Computed values

[PBEsol] tetragonal Al₂Zn₂Pt₇Pd₅ (I4̄2m): E_form = -0.50 eV atom⁻¹
[AM05] hexagonal MgAuY (P6̄2m) (remark: doubtful: it includes the strain energy of another functional's geometry): E_form = -0.41 eV atom⁻¹
[PBE] Ba3As2O8 (R-3m) (remark: doubtful: it includes the strain energy of another functional's geometry): E_form = -2.24 eV atom⁻¹; vs experiment: formation enthalpy = -3421.7 kJ/mol (298.15 K)
[optB86b-vdW] Hf4NiP (P4/mcc) (remark: doubtful: it includes the strain energy of another functional's geometry): E_form = -0.67 eV atom⁻¹